Simulation summary

r²SCAN predicts that Ge6Se5Te [C2/m] has a heat of formation of -0.12 eV/atom.
LDA gives C18H12N2Se2 [C2] (remark: doubtful: it includes the strain energy of another functional's geometry) a heat of formation of 0.08 eV/atom.
r²SCAN gives Fe3PtZr8 [C222] a heat of formation of -0.18 eV/atom.
GGA-PBEsol predicts that Cu2O4Sc [I4_1/a] has a heat of formation of -1.68 eV/atom.
mBEEF gives Hf2O5Pr2S2 [I4/mmm] (remark: doubtful: it includes the strain energy of another functional's geometry) a heat of formation of -3.45 eV/atom.
HSE gives As3GaIn3Sb [P4/mmm] (remark: doubtful: it includes the strain energy of another functional's geometry) a heat of formation of 0.00 eV/atom.
r²SCAN predicts that GaLi2MnSe4 [P2/m] (ferromagnetic) (remark: doubtful: it includes the strain energy of another functional's geometry) has a heat of formation of -0.94 eV/atom.
PET-OMat-S+D3(BJ) (machine-learned potential) predicts that BiCuSeTe [R-3m] has a heat of formation of -0.14 eV/atom.
GGA-PBEsol predicts that Co3RuNi4 [P4/mmm] has a heat of formation of 0.07 eV/atom.
optB88-vdW gives Ta3NbMo2 [I4/mmm] (I4/mmm order with 67% unlike pairs) (remark: doubtful: it includes the strain energy of another functional's geometry) a heat of formation of -0.12 eV/atom.
GGA-PBEsol gives STe4Zn5 [I-4] a heat of formation of -0.46 eV/atom.
PET-OMat-S (machine-learned potential) predicts that HgS (mercuric sulfide) [P4_2/mnm] has a heat of formation of -0.11 eV/atom. Measurements on HgS (P3121) find a formation enthalpy of -0.3014 eV/atom (298 K, red form).
mBEEF gives SeTe5Ti3 [P3m1] (remark: doubtful: it includes the strain energy of another functional's geometry) a heat of formation of -0.80 eV/atom.
GGA-PBEsol predicts that Ru2Te3 [R-3] has a heat of formation of -0.12 eV/atom.
rSCAN gives AlLa2O6Ru [R-3] (remark: doubtful: it includes the strain energy of another functional's geometry) a heat of formation of -3.04 eV/atom.
r²SCAN gives AlAuCu2 [P2_1/m] a heat of formation of -0.20 eV/atom.
MACE-MPA-0 (machine-learned potential) gives MgGaAlS3Se [Cc] a heat of formation of -0.98 eV/atom.
AM05 gives Cs2InCl5 [P4/mmm] (remark: doubtful: it includes the strain energy of another functional's geometry) a heat of formation of -1.58 eV/atom.
HSE gives AuHf4Pd3 [Pm] a heat of formation of -0.70 eV/atom.
HSE gives FMg6NSiSn [F-43m] a heat of formation of -0.69 eV/atom.
GGA-PBEsol predicts that Hf3Ta3Ti2 [Immm] has a heat of formation of 0.16 eV/atom.
OFR2 predicts that C2Cr2TiV [P6_3/mmc] (remark: doubtful: it includes the strain energy of another functional's geometry) has a heat of formation of -0.28 eV/atom.
HSE gives Ge2O6Ti [P-31m] (remark: doubtful: it includes the strain energy of another functional's geometry) a heat of formation of -2.17 eV/atom.
PBEsol+D3 predicts that Sr2B2O5 (strontium pyroborate) [Immm] (remark: doubtful: it includes the strain energy of another functional's geometry) has a heat of formation of -2.81 eV/atom.